{"compound": "Cd7HgS7Se", "space_group": "Cm", "system": "neutral Cd monovacancy (site 2 of 5), 32-atom host supercell", "method": "OFR2", "remark": "doubtful: the moment doesn't fit the electron count, so bands are partly filled on this k-mesh", "net spin moment of the cell [μB]": 1.276, "largest spin moment on one atom [μB]": 0.217}
{"compound": "CaFAt", "system": "substitutional Sb on the Ca site in a sheet, substitution level 1/8", "method": "GAM", "net spin moment of the cell [μB]": 1, "largest spin moment on one atom [μB]": 0.345}
{"compound": "BaLa2RuO6", "space_group": "R-3", "system": "substitutional Hf on the La site, substitution level 1/8", "method": "LDA", "net spin moment of the cell [μB]": 7, "largest spin moment on one atom [μB]": 1.288}
{"compound": "Pb2Ti3O8", "space_group": "P-1", "system": "substitutional Ga on the Pb site, substitution level 1/4", "method": "r2SCAN", "net spin moment of the cell [μB]": 1, "largest spin moment on one atom [μB]": 0.354}
{"compound": "Ba2CoGe2O7", "space_group": "P-421m", "system": "neutral Co-on-Ge antisite, 24-atom cell", "method": "PBEsol", "net spin moment of the cell [μB]": 11, "largest spin moment on one atom [μB]": 2.634}
{"compound": "Hf4CrN3", "space_group": "P63/mmc", "system": "C substituting for N (site 2 of 2), 16.7% C", "method": "HSE06", "remark": "doubtful", "net spin moment of the cell [μB]": 5.362}
{"compound": "magnesium oxide (MgO)", "system": "substitutional Nb on the Mg site, Nb doping level: 12.5%", "method": "WC", "net spin moment of the cell [μB]": 3, "largest spin moment on one atom [μB]": 1.739}
{"compound": "magnesium orthosilicate (Mg2SiO4)", "space_group": "P-3m1", "system": "substitutional Re on the Mg site (site 1 of 2), substitution level 1/8", "method": "HSE06+SOC", "remark": "doubtful", "net spin moment of the cell [μB]": 0.309, "largest spin moment on one atom [μB]": 0.327, "largest orbital moment on one atom, in size [μB]": 0.308}
{"compound": "Mg5MnS6", "space_group": "C2/m", "system": "neutral F at an interstitial site, 36-atom host supercell", "method": "LDA", "net spin moment of the cell [μB]": 14, "largest spin moment on one atom [μB]": 4.675}
{"compound": "Cs2MoF5", "space_group": "P4/mmm", "system": "neutral F monovacancy (5-fold site), 32-atom host supercell", "method": "PBEsol", "net spin moment of the cell [μB]": 1, "largest spin moment on one atom [μB]": 2.741}
{"compound": "LiSc2NbO6", "space_group": "R3", "system": "substitutional W on the Nb site, substitution level 1/4", "method": "r2SCAN", "net spin moment of the cell [μB]": 1}
{"compound": "hexagonal gallium(II) sulfide", "system": "substitutional Ru on the S site, substitution level 1/16", "method": "HSE06", "net spin moment of the cell [μB]": 2, "largest spin moment on one atom [μB]": 1.930}
{"compound": "K3CaHP2O8", "space_group": "C2/m", "system": "neutral Ca monovacancy, 60-atom host supercell", "method": "MS-B86bl", "net spin moment of the cell [μB]": 2, "largest spin moment on one atom [μB]": 0.216}
{"compound": "TlCuMnSe2", "space_group": "I-4m2", "system": "neutral Cu monovacancy, 25-atom host supercell", "method": "optB88-vdW", "remark": "not the ground state", "net spin moment of the cell [μB]": 24, "largest spin moment on one atom [μB]": 4.228}
{"compound": "scheelite-type yttrium orthovanadate", "space_group": "I41/a", "system": "substitutional H on the O site, H doping level: 6.25%", "method": "PBEsol", "net spin moment of the cell [μB]": 1, "largest spin moment on one atom [μB]": 0.620}
{"compound": "Ba4Ta2O9", "space_group": "P63/m", "system": "substitutional Sr on the Ta site, substitution level 1/4", "method": "r²SCAN+D3(BJ)", "net spin moment of the cell [μB]": 3, "largest spin moment on one atom [μB]": 0.948}
{"compound": "EuPt2Si2", "space_group": "C2/m", "system": "Sb substituting for Si, 1 in 12", "method": "r2SCAN", "remark": "doubtful: the result may have an error that comes from the set-up or the analysis", "net spin moment of the cell [μB]": 0.116}
{"compound": "Al2BP3", "space_group": "Cm", "system": "neutral B monovacancy (site 2 of 2), 72-atom host supercell", "method": "DD-r²SCANH", "remark": "doubtful", "net spin moment of the cell [μB]": 3}
{"compound": "BaGaTaO5", "space_group": "C2/c", "system": "P substituting for O (site 1 of 3), 1 in 20", "method": "PBEsol", "net spin moment of the cell [μB]": 1, "largest spin moment on one atom [μB]": 0.477}
{"compound": "tribarium silicate (Ba3SiO5)", "space_group": "I4/mcm", "system": "substitutional Li on the Si site, substitution level 1/4", "method": "r2SCAN", "net spin moment of the cell [μB]": 3, "largest spin moment on one atom [μB]": 0.459}
{"compound": "pyrochlore lanthanum zirconate", "system": "substitutional C on the O site (next to 4 La), substitution level 1/28", "method": "r²SCAN+rVV10", "net spin moment of the cell [μB]": 2, "largest spin moment on one atom [μB]": 1.264}
{"compound": "K2BaCuN6O12", "space_group": "Fmmm", "system": "neutral Ba-on-K antisite, 44-atom host supercell", "method": "r²SCAN+D3(BJ)", "net spin moment of the cell [μB]": 1, "largest spin moment on one atom [μB]": 0.319}
{"compound": "silver chloride (AgCl)", "space_group": "R3m", "system": "substitutional Se on the Cl site (site 2 of 4), substitution level 1/16", "method": "DD-RSH-CAM", "remark": "doubtful", "net spin moment of the cell [μB]": 1}
{"compound": "Hf2TiSiC4", "space_group": "P3m1", "system": "Sc substituting for Ti, 1 in 4", "method": "MS-B86bl", "net spin moment of the cell [μB]": 0.991, "largest spin moment on one atom [μB]": 0.118}
{"compound": "SrCaNI", "space_group": "P63mc", "system": "substitutional S on the I site, substitution level 1/8", "method": "r²SCAN+D3(BJ)", "net spin moment of the cell [μB]": 1, "largest spin moment on one atom [μB]": 0.374}
{"compound": "BaHfS3", "space_group": "Cmmm", "system": "Bi substituting for Hf, 1 in 6", "method": "r2SCAN", "net spin moment of the cell [μB]": 1, "largest spin moment on one atom [μB]": 0.156}
{"compound": "HfSn3S8", "space_group": "Pm", "system": "neutral Sn monovacancy (site 1 of 3), 24-atom host supercell", "method": "r²SCAN+D3(BJ)", "remark": "doubtful", "net spin moment of the cell [μB]": 0.117, "largest spin moment on one atom [μB]": 0.023}
{"compound": "Y7AuO12", "space_group": "C2/c", "system": "far pair", "method": "r2SCAN", "net spin moment of the cell [μB]": 4, "largest spin moment on one atom [μB]": 0.871}
{"compound": "Ca3Cu2Zn2P4", "space_group": "P-3m1", "system": "substitutional Ge on the P site (3-fold site), substitution level 1/12", "method": "PBEsol", "remark": "doubtful", "net spin moment of the cell [μB]": 0.207, "largest spin moment on one atom [μB]": 0.019}
{"compound": "La2Co3RuGe4", "space_group": "C222", "system": "substitutional Al on the Co site (site 2 of 3), substitution level 1/9", "method": "r2SCAN", "remark": "doubtful", "net spin moment of the cell [μB]": 4.39}
{"compound": "TlCr5S8", "space_group": "C2/m", "system": "neutral Cr monovacancy (site 1 of 3), 28-atom host supercell", "method": "OFR2", "remark": "not the ground state", "net spin moment of the cell [μB]": 24, "largest spin moment on one atom [μB]": 2.926}
{"compound": "Ca2HfO4", "space_group": "Pbam", "system": "substitutional Bi on the Hf site, substitution level 1/4", "method": "r²SCAN+D3(BJ)", "remark": "doubtful", "net spin moment of the cell [μB]": 0.500, "largest spin moment on one atom [μB]": 0.101}